crystal; case; method; remark; rms EPR linewidth ΔB_rms (whole pattern, In, Ga and H hyperfine structure) [mT]; root-mean-square width of the entire electron spin resonance spectrum arising from indium, gallium and hydrogen hyperfine interactions (neglecting the nucleus that broadens it most) [mT]; unpaired-spin participation ratio relative to the cell size (about 170 atoms)
a-InGaZnO4 at a low density of 5.24 g/cm³; "O vacancy holding two H (charge +1; as two H on metals; the missing O was bonded to 2 Ga and 2 Zn; nearest metals Ga at 1.8 Å, Zn at 2.1 Å, Ga at 2.7 Å, Zn at 3.0 Å and Zn at 3.6 Å)"; r²SCAN; "not checked against measurements; a learned potential made the glass; the structure isn't a minimum in HSE06; this form is never the stable one in HSE06"; 16.1; 6.9; 0.036